r²SCAN+rVV10 with independent particles and HSE06's gap, where absorption reaches 1 per μm predicts that PbZrO3 in R3c (gap: HSE06, wavelength: 589, thickness: 500) has a photon energy at which absorption reaches 1 per μm of 4.07 eV.